Calculated properties

- 2H-WS2 in P63/mmc: r2SCAN+rVV10 calculated band gap 1.13 eV [measured: band gap 1.32 eV (indirect, bulk)]